Simulation summary

Task: estimate the DFT-r2SCAN result for Cs₂RbAl₃Si₃ (cesium rubidium aluminum silicide) (No. 193) (face: (0 0 1)).
Answer: share of the equilibrium shape on {0001} 25 %